First-principles data

* trigonal Ti3VAl2N2 (P-3m1, trigonal), ordered P-3m1 structure with 17% unlike-atom pairs: r²SCAN volume 12.7 Å³ per atom